We ran revPBE on TaIn (Pm-3m) (remark: doubtful: it includes the strain energy of another functional's geometry) and found that its energy of mixing from Ta and In in the Im-3m structure is 589.4 meV/atom.